Computed values

* gaseous MnCp(CO)(N2), name: carbonyl(cyclopentadienyl)(dinitrogen)manganese: r²SCAN-D4//ωB97X-D3(BJ) (remark: not checked against measurements; a ground state's spin is unsure; this method's vertical and adiabatic electronic energies are in an impossible order, so at least one is poor) vertical ionisation energy (VIE) 7.01 eV, adiabatic IE 7.13 eV
* gaseous Ti(tBu)(OMe)3, name: (tert-butyl)trimethoxotitanium: B2GP-PLYP-D3(BJ)//ωB97X-D3(BJ) (remark: not checked against measurements) vertical ionisation energy (VIE) 7.75 eV, adiabatic IE 6.95 eV, adiabatic electron affinity (AEA) 0.09 eV, negative-ion vertical detachment energy 0.87 eV
* gaseous YCl2(NHtBu), name: (tert-butylamido)dichloroyttrium: ωB97M-V//ωB97X-D3(BJ) (remark: not checked against measurements) vertical ionisation energy (VIE) 8.80 eV, IE_ad (rearranged cation structure) 8.02 eV, vertical electron affinity 0.77 eV, adiabatic electron affinity (AEA) 0.92 eV, negative-ion vertical detachment energy 1.26 eV
* gaseous Pd(MeCp)(allyl), name: (allyl)(methylcyclopentadienyl)palladium: PBE0-D3(BJ)//ωB97X-D3(BJ) (remark: not checked against measurements) vertical ionisation energy (VIE) 6.94 eV, adiabatic IE 6.60 eV, adiabatic electron affinity (rearranged anion) 0.49 eV, E(neutral) − E(anion) at the rearranged anion geometry 1.04 eV
* gaseous MoCl4(thf)2, name: tetrachlorobis(tetrahydrofuran)molybdenum: r²SCAN-D4//ωB97X-D3(BJ) (remark: not checked against measurements) vertical ionisation energy (VIE) 7.04 eV, adiabatic IE 6.99 eV, vertical electron affinity 2.04 eV, adiabatic electron affinity (AEA) 2.52 eV, negative-ion vertical detachment energy 2.72 eV
* gaseous Cr(CO)5(NCMe), name: (acetonitrile)pentacarbonylchromium: ωB97M-V//ωB97X-D3(BJ) (remark: not checked against measurements; far from the other functionals; the double hybrid and the other functionals disagree) vertical ionisation energy (VIE) 7.04 eV, adiabatic IE 6.60 eV
* gaseous SeMe(NHtBu), name: (tert-butylamido)(methyl)selenium: CCSD(T)//ωB97X-D3(BJ) (remark: not checked against measurements) vertical ionisation energy (VIE) 8.26 eV
* gaseous Rh(iPr-amd)(C2H4), name: (N,N'-diisopropylacetamidinato)(ethylene)rhodium: PBE0-D3(BJ)//ωB97X-D3(BJ) (remark: not checked against measurements) vertical ionisation energy (VIE) 6.50 eV, adiabatic IE 6.23 eV, vertical electron affinity 0.15 eV, adiabatic electron affinity (AEA) 0.86 eV, negative-ion vertical detachment energy 1.51 eV
* gaseous Ni(MeCp)F, name: fluoro(methylcyclopentadienyl)nickel: CCSD(T)//ωB97X-D3(BJ) (remark: not checked against measurements) vertical ionisation energy (VIE) 8.57 eV, adiabatic IE 8.30 eV, vertical electron affinity 1.08 eV, adiabatic electron affinity (AEA) 1.18 eV, negative-ion vertical detachment energy 1.95 eV
* gaseous Pt(MeCp)Me2(NH2), name: amidodimethyl(methylcyclopentadienyl)platinum: PBE0-D3(BJ)//ωB97X-D3(BJ) (remark: not checked against measurements) vertical ionisation energy (VIE) 7.78 eV, adiabatic IE 6.69 eV, adiabatic electron affinity (rearranged anion) 0.99 eV, E(neutral) − E(anion) at the rearranged anion geometry 2.80 eV